Computed values

DFT-PBEsol predicts that the band of the Si-O stretch of O bonded to Hf and Si (mixed with the bend of OH bonded to Hf and Si; one mode per cell) at the reacting site after the step O-HfCl3* + Me2NNH2 → O-HfCl2(NHNMe2)* + HCl (earlier: HfCl4 binds at O-H and loses Cl as HCl) on SiO2(101) (α-cristobalite, 4.9 single silanols/nm²) (slab model with a cell area of 1.6 nm²) (remark: the product may have lower forms) has an average length of the bonds undergoing the stretching vibration of 1.616 Å.